DFT results

| Formula | Space group | Method | Result |
|---|---|---|---|
| FePd6Cu | #123 | DFT (r2SCAN) | C11 222 GPa; C12 160 GPa; C13 160 GPa; C33 223 GPa; C44 88.1 GPa; C66 87.3 GPa |
| Ca6Co5O15 | C2 | r2SCAN+U | Curie–Weiss θ -19 K |
| RhPdSb | #129 | DFT (r2SCAN) | formation energy per atom -0.46 eV per atom |
| CaYFe2O6 | #31 | r2SCAN+U | EFG V_zz (Ca) -2.12 ×10²¹ V/m²; EFG asymmetry parameter η at the Ca site 0.53; magnitude of e²qQ/h at the Ca site 2.09 MHz; position of the highest-frequency peak in the calcium NQR spectrum 0.434 MHz; EFG V_zz (Y) -5.70 ×10²¹ V/m²; EFG asymmetry parameter η at the Y site 0.21 |